Calculated properties

Calculations on interstitial carbon near the interfaces of SiO2 with the two polar faces of 4H-SiC (model 3) (interface 2, 4H-SiC (000-1) (C face)/amorphous SiO2, d = 5.0 Å into the SiO2, in the +2 charge state bonded to 1 O + 1 Si, in the -2 charge state to 1 O + 2 Si) with HISS (remark: one site in one model; one charge is only metastable; includes a wider rearrangement of the stack; the defect moves or rebonds away from this site; the same calculation in HSE06 missed its lab check) yield a Fermi level above the 4H-SiC VBM at which charge states -1 and -2 have equal formation energy of 5.08 eV.